First-principles data

compound, symmetry, functional, longitudinal speed of sound [km/s], transverse speed of sound [km/s], Debye temperature [K], measured
rock salt ZrC, Fm-3m, DFT (PBEsol), 8.30, 5.03, 708, "longitudinal speed of sound = 8.24 km/s (298 K), Debye temperature = 700 K (from elastic constants, per gram-atom basis, average or preferred value)"
rock salt EuTe, -, DFT (PBE), 3.12, 1.87, 184, "Debye temperature = 134 K (NaCl type, diffraction, from X-ray Debye-Waller factors)"